DFT results

Calculations on the (100) surface of HfO2 (space group P42/nmc) (5.3 Å film) with DFT-LDA yield an IP of 5.04 eV.